{"formula": "Rb3V5O14", "sg": "P31m", "xc": "r2SCAN", "closest V–O contact distance [Å]": 1.60, "closest Rb–O contact distance [Å]": 2.94}
{"formula": "In3PS3", "sg": "Pmn21", "case": "for T = 600 K", "xc": "r2SCAN+rVV10", "a-axis lattice thermal conductivity [W/mK]": 2.3, "b-axis lattice thermal conductivity [W/mK]": 0.76, "lattice thermal conductivity along the c axis [W/mK]": 0.97}